## MgHgGePbP4 [#82]
MACE-MPA-0 (machine-learned potential) results
VRH shear modulus G: 16.81 GPa
Young's modulus (Voigt–Reuss–Hill average): 46.08 GPa
elastic constant C11: 75.71 GPa
elastic constant C12: 52.64 GPa
elastic constant C13: 51.36 GPa
elastic constant C33: 74.20 GPa

## Al8SiCN4S2 [#38]
PET-OMat-S (machine-learned potential) results
VRH shear modulus G: 68.97 GPa
Young's modulus (Voigt–Reuss–Hill average): 174.2 GPa
highest Γ-point phonon frequency of the simulation cell: 738.0 cm-1
formation energy referenced to the I-42m phases of Al4CN2S and Al4SiN2S: 28.47 meV/atom
Hill-averaged Poisson ratio: 0.263
polycrystalline longitudinal sound velocity: 8.790 km s⁻¹

## Zr4TiSn3O16 [#25]
rigid-ion Morse (force field) results
VRH shear modulus G: 114.7 GPa
Young's modulus (Voigt–Reuss–Hill average): 296.9 GPa
highest Γ-point phonon frequency of the simulation cell: 952.1 cm-1
Hill-averaged Poisson ratio: 0.294
polycrystalline longitudinal sound velocity: 8.239 km s⁻¹
polycrystalline shear wave velocity: 4.449 km s⁻¹

## VW2Si6 [#71]
PET-OMat-S (machine-learned potential) results
VRH shear modulus G: 151.0 GPa
Young's modulus (Voigt–Reuss–Hill average): 361.5 GPa
Hill-averaged Poisson ratio: 0.197
polycrystalline longitudinal sound velocity: 7.043 km s⁻¹
polycrystalline shear wave velocity: 4.327 km s⁻¹
Debye temperature (elastic): 598.1 K

## Pt6CoAl2 [#69]
EAM (force field) results
VRH shear modulus G: 66.31 GPa
Young's modulus (Voigt–Reuss–Hill average): 181.9 GPa
highest Γ-point phonon frequency of the simulation cell: 298.1 cm-1
Hill-averaged Poisson ratio: 0.372
polycrystalline longitudinal sound velocity: 4.474 km s⁻¹
polycrystalline shear wave velocity: 2.023 km s⁻¹

## Sb6Se2Te7 [#8]
SevenNet-0+D3(BJ) (machine-learned potential) results
VRH shear modulus G: 12.07 GPa
Young's modulus (Voigt–Reuss–Hill average): 33.14 GPa
Hill-averaged Poisson ratio: 0.373

## Hf2RhAu3 [#99]
PET-OMat-S (machine-learned potential) results
VRH shear modulus G: 47.77 GPa
Young's modulus (Voigt–Reuss–Hill average): 130.5 GPa
elastic constant C11: 186.5 GPa
elastic constant C12: 168.0 GPa
elastic constant C13: 121.6 GPa
elastic constant C33: 270.6 GPa

## CrFe2Ni5 [#139]
PET-OMat-S (machine-learned potential) results
VRH shear modulus G: 92.52 GPa
Young's modulus (Voigt–Reuss–Hill average): 235.3 GPa
elastic constant C11: 327.0 GPa
elastic constant C12: 57.55 GPa
elastic constant C13: 130.2 GPa
elastic constant C33: 254.7 GPa

## La2FeGe4 [Amm2]
r²SCAN results
remark: doubtful
VRH shear modulus G: 46.36 GPa
Young's modulus (Voigt–Reuss–Hill average): 114.7 GPa
Hill-averaged Poisson ratio: 0.237
polycrystalline longitudinal sound velocity: 4.516 km s⁻¹
polycrystalline shear wave velocity: 2.650 km s⁻¹
Debye temperature (elastic): 310.1 K

## Cs2MgCrH6 [#164]
HSE results
VRH shear modulus G: 11.47 GPa
Young's modulus (Voigt–Reuss–Hill average): 28.77 GPa
elastic constant C11: 31.75 GPa
elastic constant C12: 12.32 GPa
elastic constant C13: 0.47 GPa
elastic constant C33: 97.88 GPa

## CuTaNbSb3 [#24]
PET-OMAD-S (machine-learned potential) results
VRH shear modulus G: 72.22 GPa
Young's modulus (Voigt–Reuss–Hill average): 183.1 GPa
highest Γ-point phonon frequency of the simulation cell: 234.1 cm-1
formation energy referenced to the P-4m2 phases of CuNb2Sb3 and CuTa2Sb3: -0.343 meV/atom
Hill-averaged Poisson ratio: 0.267
polycrystalline longitudinal sound velocity: 4.745 km s⁻¹

## MgCd2HgTe4 [#82]
r²SCAN results
VRH shear modulus G: 13.95 GPa
Young's modulus (Voigt–Reuss–Hill average): 37.47 GPa
elastic constant C11: 50.93 GPa
elastic constant C12: 34.33 GPa
elastic constant C13: 34.19 GPa
elastic constant C33: 50.62 GPa

## PdTl2Cl6 [#225]
PET-MAD-S 1.6 (machine-learned potential) results
VRH shear modulus G: 9.17 GPa
Young's modulus (Voigt–Reuss–Hill average): 23.60 GPa
elastic constant C11: 27.46 GPa
elastic constant C12: 13.93 GPa
elastic constant C44: 11.25 GPa
Hill-averaged Poisson ratio: 0.287

## CaInClBr2 [Cmcm]
PET-OMAD-S (machine-learned potential) results
VRH shear modulus G: 9.76 GPa
Young's modulus (Voigt–Reuss–Hill average): 25.61 GPa
Hill-averaged Poisson ratio: 0.311
polycrystalline longitudinal sound velocity: 3.023 km s⁻¹
polycrystalline shear wave velocity: 1.582 km s⁻¹
Debye temperature (elastic): 169.9 K

## In2Ga2STe3 [#160]
SevenNet-l3i5 (machine-learned potential) results
VRH shear modulus G: 18.81 GPa
Young's modulus (Voigt–Reuss–Hill average): 49.15 GPa
elastic constant C11: 68.08 GPa
elastic constant C12: 30.59 GPa
elastic constant C13: 32.03 GPa
elastic constant C33: 56.39 GPa

## Sc2VAsO8 [#119]
PET-OMat-S+D3(BJ) (machine-learned potential) results
VRH shear modulus G: 57.80 GPa
Young's modulus (Voigt–Reuss–Hill average): 154.0 GPa
elastic constant C11: 257.1 GPa
elastic constant C12: 68.00 GPa
elastic constant C13: 106.7 GPa
elastic constant C33: 318.0 GPa

## Fe3Si4 [#12]
SevenNet-l3i5 (machine-learned potential) results
VRH shear modulus G: 59.91 GPa
Young's modulus (Voigt–Reuss–Hill average): 159.9 GPa
Hill-averaged Poisson ratio: 0.334
polycrystalline longitudinal sound velocity: 6.731 km s⁻¹
polycrystalline shear wave velocity: 3.358 km s⁻¹
Debye temperature (elastic): 483.4 K

## Co3PtNi3 [#176]
MACE-MPA-0 (machine-learned potential) results
VRH shear modulus G: 92.46 GPa
Young's modulus (Voigt–Reuss–Hill average): 243.0 GPa
elastic constant C11: 361.3 GPa
elastic constant C12: 164.1 GPa
elastic constant C13: 133.7 GPa
elastic constant C33: 376.3 GPa

## MnAuZn6 [#123]
SevenNet-0 (machine-learned potential) results
remark: doubtful: it relaxed to a cell whose proportions differ from the given one's by over 8%
VRH shear modulus G: 5.28 GPa
Young's modulus (Voigt–Reuss–Hill average): 15.53 GPa
elastic constant C11: 105.9 GPa
elastic constant C12: 86.22 GPa
elastic constant C13: 82.16 GPa
elastic constant C33: 92.53 GPa

## Co4Ni3 [#71]
EAM (force field) results
VRH shear modulus G: 111.2 GPa
Young's modulus (Voigt–Reuss–Hill average): 288.9 GPa
Hill-averaged Poisson ratio: 0.299
polycrystalline longitudinal sound velocity: 6.869 km s⁻¹
polycrystalline shear wave velocity: 3.675 km s⁻¹
Debye temperature (elastic): 535.7 K

## Sn2Si5C [Pm]
PET-OMat-S (machine-learned potential) results
VRH shear modulus G: 41.40 GPa
Young's modulus (Voigt–Reuss–Hill average): 105.6 GPa
highest Γ-point phonon frequency of the simulation cell: 636.5 cm-1
Hill-averaged Poisson ratio: 0.275
empirical-model Hv: 6.251 GPa
polycrystalline longitudinal sound velocity: 5.870 km s⁻¹

## In6PSb5 [#5]
GGA-PBEsol results
VRH shear modulus G: 21.71 GPa
Young's modulus (Voigt–Reuss–Hill average): 56.22 GPa
Hill-averaged Poisson ratio: 0.295
empirical-model Hv: 3.278 GPa
polycrystalline longitudinal sound velocity: 3.656 km s⁻¹
polycrystalline shear wave velocity: 1.972 km s⁻¹

## Al9Ni4Pt2 [R3]
MACE-MPA-0 (machine-learned potential) results
VRH shear modulus G: 78.78 GPa
Young's modulus (Voigt–Reuss–Hill average): 200.3 GPa
highest Γ-point phonon frequency of the simulation cell: 383.4 cm-1
formation energy referenced to the P-3m1 phases of Al3Ni2 and Al3Pt2: 14.19 meV/atom
Hill-averaged Poisson ratio: 0.271
polycrystalline longitudinal sound velocity: 6.199 km s⁻¹

## Y2HfN3 [P-3m1]
SevenNet-l3i5 (machine-learned potential) results
VRH shear modulus G: 105.5 GPa
Young's modulus (Voigt–Reuss–Hill average): 268.4 GPa
elastic constant C11: 335.1 GPa
elastic constant C12: 129.8 GPa
elastic constant C13: 125.9 GPa
elastic constant C33: 332.0 GPa

## Pd3C [#182]
PET-OMAD-S (machine-learned potential) results
VRH shear modulus G: 66.72 GPa
Young's modulus (Voigt–Reuss–Hill average): 180.7 GPa
elastic constant C11: 287.2 GPa
elastic constant C12: 168.7 GPa
elastic constant C13: 165.4 GPa
elastic constant C33: 280.9 GPa

## Hf6Nb6Sn3Si [#148]
MACE-MPA-0 (machine-learned potential) results
VRH shear modulus G: 62.49 GPa
Young's modulus (Voigt–Reuss–Hill average): 159.4 GPa
elastic constant C11: 194.4 GPa
elastic constant C12: 67.94 GPa
elastic constant C13: 85.86 GPa
elastic constant C33: 197.1 GPa

## Ta6W5Mo [Immm]
PET-OMAD-S (machine-learned potential) results
VRH shear modulus G: 57.83 GPa
Young's modulus (Voigt–Reuss–Hill average): 160.0 GPa
Hill-averaged Poisson ratio: 0.384
polycrystalline longitudinal sound velocity: 4.172 km s⁻¹
polycrystalline shear wave velocity: 1.811 km s⁻¹
Debye temperature (elastic): 239.3 K

## Hf5Ti3C8 [C2/m]
PET-OMat-S (machine-learned potential) results
VRH shear modulus G: 137.2 GPa
Young's modulus (Voigt–Reuss–Hill average): 339.5 GPa
highest Γ-point phonon frequency of the simulation cell: 685.5 cm-1
Hill-averaged Poisson ratio: 0.237
polycrystalline longitudinal sound velocity: 6.469 km s⁻¹
polycrystalline shear wave velocity: 3.799 km s⁻¹

## Li4Ba2AsP3 [#38]
PET-OMAD-S (machine-learned potential) results
VRH shear modulus G: 39.40 GPa
Young's modulus (Voigt–Reuss–Hill average): 90.30 GPa
highest Γ-point phonon frequency of the simulation cell: 393.2 cm-1
formation energy referenced to the I4/mmm phases of Li2BaAs2 and Li2BaP2: 4.248 meV/atom
Hill-averaged Poisson ratio: 0.146
polycrystalline longitudinal sound velocity: 4.917 km s⁻¹

## Sr2PdTeO6 [#12]
GGA-PBEsol results
VRH shear modulus G: 42.21 GPa
Young's modulus (Voigt–Reuss–Hill average): 113.1 GPa
Hill-averaged Poisson ratio: 0.340

## ZrMoO4 [I41/amd]
MACE-MPA-0 (machine-learned potential) results
VRH shear modulus G: 105.8 GPa
Young's modulus (Voigt–Reuss–Hill average): 278.8 GPa
elastic constant C11: 531.8 GPa
elastic constant C12: 115.9 GPa
elastic constant C13: 115.9 GPa
elastic constant C33: 543.9 GPa

## Hg8SeS3Te4 [C2]
Stillinger-Weber (force field) results
VRH shear modulus G: 16.82 GPa
Young's modulus (Voigt–Reuss–Hill average): 45.42 GPa
highest Γ-point phonon frequency of the simulation cell: 332.9 cm-1
formation energy referenced to the I-42d phases of Hg2SeTe and Hg2STe: 0.898 meV/atom
Hill-averaged Poisson ratio: 0.350
polycrystalline longitudinal sound velocity: 3.010 km s⁻¹